## gaseous CH3C(CH2)NH2, p = 10 Pa, p(N2) = 100 Pa
unimolecular rate theory on ωB97M(2)//PBE0-D3(BJ) results
remark: the same calculation in ωB97M-V missed its lab check on main-group rates; faster routes may be missing
common logarithm of the upper bound to the total one-step unimolecular thermal decomposition rate in s⁻¹ at 100 °C: -35.9
common logarithm of the upper bound to the total one-step unimolecular thermal decomposition rate in s⁻¹ at 200 °C: -24.8
common logarithm of the upper bound to the total one-step unimolecular thermal decomposition rate in s⁻¹ at 300 °C: -17.5
common logarithm of the upper bound to the total one-step unimolecular thermal decomposition rate in s⁻¹ at 400 °C: -12.4
lower bound on the temperature at which the total one-step unimolecular decomposition rate reaches 0.01 s⁻¹: 765 °C

## polar orthorhombic (Pca21) Hf0.5Zr0.5O2 with Al on 6.25% of the cation sites and compensating vacancies on 1.56% of the O sites, clamped to the polar phase's (111) plane at -2% biaxial strain, in its own lowest orientation, one quasi-random Hf15Zr15Al2O63 cell
r2SCAN results
remark: not checked against measurements; the polar phase is strongly distorted; the best-oriented polar phase is strongly distorted
total energy relative to the ferroelectric orthorhombic (Pca2_1) film: 0.0 meV per formula unit

## ZrHfO4 [Cmmm, #65], yttrium at the zirconium position (Y_Zr)
DD-RSH-CAM results
remark: a lower state may be missing; this method missed its lab check on levels
full width at half maximum of the emission band at 300 K for electron capture at charge 0: 0.77 eV

## reaction of Si(OH)2F-NHSiH3 (SiN cluster model) with liquid water to break the Si-N bond, associative reaction in pure water with 3 more waters included explicitly
LC-ωPBE-D3(BJ)/SMD//B3LYP-D4 results
remark: this method missed its lab check; in ωB97M-V/SMD it lies below a neighboring minimum, so is no barrier from that side
ΔG of TS2 vs. separated reactants (H transfer, 25 °C): 42.8 kJ/mol

## yttrium-doped Al0.83Sc0.17N, rocksalt phase, doping level 2.08% of cation sites, zero pressure, one Al39Sc8YN48 SQS
PBEsol results
remark: the same calculation in r2SCAN+rVV10 missed its lab check
energy above the wurtzite phase: 134.5 meV per formula unit

## a free-standing (100) film of 4 cation layers cut from polar orthorhombic (Pca21) ZrO2, polar axis c, bare
HSE06 on r2SCAN+rVV10 geometries results
remark: not checked against measurements; it may have no barrier to the lower form; only metastable; the k-mesh can miss a band edge
electron affinity from the bulk band edge for the surface with the higher vacuum level: 3.34 eV
electron affinity E_vac − E_C (bulk E_C, lower of the two faces' vacuum levels): 2.96 eV

## phosphosilicate glass with one P to eight Si (modelled as Si32P4O74), reaction Si-O + NH3 → Si-NH2 + H-O of one molecule with one Si-O bond, at one 1.6 Å bond picked as typical, with the attacked Si bonded to 4 O, and the leaving O to 2 Si at an angle of 161° to the bond
r2SCAN+rVV10 results
remark: not checked against measurements; the glass is a bond-switching model
energy of the pre-reaction complex relative to the gas-phase molecule and the bare glass: -0.44 eV

## Si vacancy near the Si4O5N2/Si(001) interface, 8.9 Å deep on the Si side of interface 2, 4 Si bonds at the site
HSE06 results
remark: one site in one model; a broken-symmetry spin state
net spin magnetic moment in charge state 0: 0.00 μ_B
d_min(Si–Si) across the vacancy, q = 0: 2.86 angstrom
maximum on-site spin moment from Hirshfeld partitioning, on Si, charge state 0: -0.45 μ_B

## interstitially incorporated Cu in amorphous TiO2, q = +1, average of the lowest-energy sites of the cells
r2SCAN results
remark: a learned potential made the glass
net Bader charge of Cu: 0.87 e
total magnetisation: 0 μ_B

## gas-phase dissociation hfac⁻ → CF3C(O)CHCO⁻ + CF3, parent molecule: the neutral radical of the hexafluoroacetylacetonato ligand
ωB97M-V//ωB97X-D3(BJ) results
remark: not checked against measurements
0 K dissociation energy: 3.83 eV

## the reaction SiH3Br* → SiH2Br* + H* on Si-terminated NbSi2(10-12)
rev-vdW-DF2 results
remark: this method missed its lab check; it probably has a faster way to split; the top lies below the separated reactants or products
E_a from the adsorbed reactant: -0.05 eV
energy of the activated complex relative to the reactant in the gas phase: -1.06 eV

## the aqueous cleavage of the Si-O bond of Si(CH3)2(CH2OC(O)(C(CH3)(=CH2)))-OCH2CH3 by acid hydrolysis with H3O⁺, 3 further explicit waters, etchant at 1 mol/L, associative path
r2SCAN-D4/SMD//B3LYP-D4 results
remark: this method missed its lab check; the change with temperature is unreliable
log10 of the per-bond transition state theory rate in s⁻¹ at 80 °C in 1 M etchant: 1.0
log10 of the per-bond transition state theory rate in s⁻¹ at 160 °C in 1 M etchant: 1.3

## interstitial H in a non-crystalline In-Ga-Zn mixed oxide (In:Ga:Zn = 1:3:6 by moles of metal)
DD-PBE0 results
remark: a learned potential made the glass; the activation energy is too high, to judge by measurements
standard deviation over samples of the long-range migration barrier from the deepest site, charge +1: 0.08 eV

## non-crystalline In–Ga–Zn oxide with [In]:[Ga]:[Zn] = 4:2:3, Zn atom (bonded to 4 O; 2.61 Å from the defect) at interstitial H (charge -1; as a hydroxyl; nearest metals Zn at 2.4 Å, Zn at 2.6 Å, Ga at 2.7 Å, In at 2.8 Å and In at 2.8 Å)
LAK on r2SCAN geometries results
remark: such values missed their lab check; a learned potential made the glass; metals trap two of the electrons, and in HSE06 such forms are almost never as stable as charge +1
C_Q (e²qQ/h) of ⁶⁷Zn: 21.9 MHz

## the gas-phase dissociative ionization e⁻ + AlCl2(OtBu) → AlCl2 + OtBu⁺ (rearranged) + 2 e⁻
B2GP-PLYP-D3(BJ)//ωB97X-D3(BJ) results
remark: not checked against measurements
thermodynamic energy threshold E_thr at 0 K: 10.81 eV

## α-cristobalite SiO2(101) with 4.9 single silanols per nm², reaction O-GaMe2* + NH3 → O-GaMe(NH2)* + CH4 (co-reactant's ligand exchange; following O-H* + GaMe3 → O-GaMe2* + CH4; the grafted Ga is bonded to one O and one OH of the surface), 1.63 nm² cell
transition-state theory on r2SCAN+rVV10 results
remark: this method missed its lab check on barriers
common logarithm of the barrier-crossing frequency per free site, in s⁻¹, from the gas at 1 Torr and 300 °C: -0.5
common logarithm of the barrier-crossing frequency per free site, in s⁻¹, from the gas at 1 Torr and 400 °C: -0.2
log10(k/s⁻¹) from the adsorbed state at 100 °C: -4.3
log10(k/s⁻¹) from the adsorbed state at 200 °C: -1.0
log10(k/s⁻¹) from the adsorbed state at 300 °C: 1.1
log10(k/s⁻¹) from the adsorbed state at 400 °C: 2.6

## bare Cu(111), reaction [C2H5O]* + Ru(EtCp)2 → EtCp* + [C2H5O]Ru(EtCp) (Ru(EtCp)2 = bis(ethylcyclopentadienyl)ruthenium) at a full inhibitor layer of ethanol (bound by EtOH → C2H5O* + ½ H2; 4.7 per nm²), less one molecule per cell,, 1.48 nm² cell
r2SCAN+rVV10 results
remark: not checked against measurements; a lower path may exist; an inhibitor lifts off the surface, over an unknown barrier; from a constrained structure, not a true saddle
E_TS − E(separated reactants): 1.87 eV
activation barrier from the adsorbed state: 2.64 eV

## amorphous gallium zinc oxide with an atomic Ga:Zn ratio of 5:1, O atom (neighbours Ga at 1.86 Å (which has 4 O), Ga at 1.95 Å (4 O), Ga at 2.02 Å (4 O); 2.91 Å from the defect) at an O vacancy (charge +1; the missing O was bonded to 2 Ga and 1 Zn; nearest metals Ga at 1.8 Å, Ga at 2.1 Å, Zn at 2.4 Å, Ga at 2.8 Å and Ga at 3.2 Å)
r2SCAN results
remark: not checked against measurements; a learned potential made the glass; this form is never the stable one in HSE06
¹⁷O a_iso: -144 MHz
¹⁷O hyperfine principal value (smallest in magnitude): -136 MHz
¹⁷O hyperfine principal value (intermediate in magnitude): -137 MHz
largest-magnitude ¹⁷O A-tensor principal component: -160 MHz

## NiAl [Pm-3m], Ge migration by the vacancy mechanism, on Ni's site, paired with a vacancy of Ni
PBEsol on r2SCAN geometries results
remark: the same calculation in r2SCAN missed its lab check; an upper bound
Q at fixed vacancy concentration: 2.50 eV

## pair of neutral He and Ta atoms in vacuum, lowest unrestricted SCF solution located
scalar-relativistic LDA results
remark: unlike r2SCAN's
N_α − N_β at R = 1.6 Å: 3
N_α − N_β at R = 1.8 Å: 3

## gas-phase dissociative ionization e⁻ + Ir(hfac)(C2H4) → Ir(hfac)⁺ + C2H4 + 2 e⁻, hfac: hexafluoroacetylacetonato
r2SCAN-D4//ωB97X-D3(BJ) results
remark: not checked against measurements
thermodynamic energy threshold E_thr at 0 K: 10.56 eV

## ζ-Nb2O5, gallium at the niobium position (Ga_Nb)
HSE06 results
remark: a charge may not be stable
full width at half maximum of the emission band at 300 K for electron capture at charge -1: 0.81 eV

## reactant complex (RC) for the insertion reaction MoOF4 + SiF2 → MoO(SiF3)F3 in the gas phase, singlet state
ωB97X-D3(BJ) results
r_Mo–F (bond cleaved in the reaction): 1.94 angstrom
Mo-F Mayer bond order (bond broken by the reaction): 0.60
Mo–Si separation for the bond created by the reaction: 3.28 angstrom
Mayer bond order (MBO) of the Mo–Si bond created during the reaction: 0.05
Si–F separation for the bond created by the reaction: 2.17 angstrom
Mayer bond order (MBO) of the Si–F bond created during the reaction: 0.26

## adsorbate-free Rh(111), surface Rh atom (bonded to 9 Rh, and to Cl of the adsorbate; level with the adsorbate-free surface's top heavy atom; one of 6 alike) beside the adsorbed product of the step MoO2Cl* → MoO2* + Cl* (earlier: MoO2Cl2 dissociates at its bond to Cl), at a coverage of 1.01/nm²
RPBE ΔSCF on r2SCAN+rVV10 geometries results
remark: its lab check passed, but had no case like this; the product may have lower forms
Rh 3d5/2 BE (vs. E_F, one-point calibration to experiment): 306.90 eV
Rh 3d5/2 relative binding energy (substrate line set to zero): -0.32 eV